First-principles data

- tetragonal barium hafnium zirconium oxide (Ba2HfZrO6) in P4/mmm, +0.75% [001] uniaxial strain: HSE06@PBE calculated E_gap 5.16 eV